Computed values

Within r²SCAN, NbMnAs (space group Pnma, orthorhombic) is found to have an incompressibility of 156 GPa.